DFT results

r2SCAN meta-GGA gives tetragonal perovskite strontium hafnate an average volume per atom of 13.7 Å³ per atom.